Simulation summary

NaTaSO2 in P4/mmm by WC → electron effective mass 0.27 mₑ
cubic WO3, -1% [110] uniaxial strain by GGA-PBE (remark: doubtful) → electron effective mass 0.24 mₑ [measured: unstrained WO3 (P21/c): electron mass = 0.9 m_e (298 K, approximate value)]
HfZr2O6 in C2, +2.4% uniaxial strain along [100], other dimensions held by r2SCAN+rVV10 → electron effective mass 0.63 mₑ
NaI in Fm-3m, -0.5% (111) biaxial strain by GGA-PBEsol → electron effective mass 0.26 mₑ
PdPtBr4 in Pc by GLLB-SC (remark: doubtful) → electron effective mass 0.87 mₑ
LaLuSi2O7 in C2 by revPBE → electron effective mass 0.57 mₑ
Mg2Zn2STe3 in Pmm2 by r²SCAN → electron effective mass 0.19 mₑ
PtPdSe2S2, 2D sheet, biaxial in-plane strain ε = +1.6% by GLLB-SC → electron effective mass 0.60 mₑ
AlBiSc2O6 in R32 by GGA-PBE → electron effective mass 0.92 mₑ
HgBeS2 in P3m1 by LDA → electron effective mass 0.12 mₑ
RbBr in Fm-3m, in the unit cell of KBr by PBE+D3(BJ)+SOC → electron effective mass 0.36 mₑ
InGa3Al2N6 in R3, +1.5% (0001) biaxial strain by LDA → electron effective mass 0.19 mₑ
pyrite-type PtP2 by GGA-PBE → electron effective mass 0.21 mₑ
SnSi4Ge5 in Cm by LDA → electron effective mass 0.27 mₑ
CdMg3S3Te in P3m1, +2% (0001) biaxial strain by GGA-PBEsol → electron effective mass 0.20 mₑ
Cu2InAlO4 in P-3m1 by GGA-PBE → electron effective mass 0.52 mₑ
Mo4SSe7 in P3m1, -0.8% (0001) biaxial strain by optB88-vdW → electron effective mass 0.57 mₑ
InAl5P6 in P31m by PBEsol+D3 (remark: doubtful) → electron effective mass 0.32 mₑ
MgCd3Se4 in Amm2 by revPBE → electron effective mass 0.10 mₑ
K3Cl2Br in P-3m1, -1% biaxial strain in the (0001) plane by LDA (VWN) → electron effective mass 0.36 mₑ
GdScO3 in Pnma, uniaxial strain ∥ [100]: +3%, transverse dimensions constant by GGA-PBE (remark: doubtful) → electron effective mass 4.68 mₑ
HfZrSnS6 in P3m1, +2% (0001) biaxial strain by LDA → electron effective mass 0.55 mₑ
Li2NbBiO6 in R-3, +0.75% uniaxial strain along [0001] by GGA-PBEsol → electron effective mass 0.71 mₑ
Cu2GaAlS4 in I-4, +1.5% biaxial strain in the (001) plane by GGA-PBE → electron effective mass 0.17 mₑ
ScZnAlO4 in R3m by GGA-PBE → electron effective mass 0.41 mₑ
WMoS3Se in P3m1 by GFN1-xTB (tight binding) (remark: doubtful: it relaxed to a cell whose proportions differ from the given one's by over 8%) → electron effective mass 1.02 mₑ
BeZnTe2 in P3m1 by GGA-PBEsol → electron effective mass 0.34 mₑ
CsGeClI2 in Pmmm by GGA-PBE → electron effective mass 0.78 mₑ
Cd2Zn3Se2Te3 in Cm by revPBE → electron effective mass 0.08 mₑ
orthorhombic LaInO3, uniaxial strain ∥ [010]: +1.5%, transverse dimensions constant by GGA-PBE → electron effective mass 0.47 mₑ
CsNiCl3-type CsCdBr3, +1% [0001] uniaxial strain by PBE+D3(BJ) → electron effective mass 0.33 mₑ
SrAl2TiO6 in R32, at 1.5 GPa by GGA-PBEsol (remark: doubtful) → electron effective mass 1.60 mₑ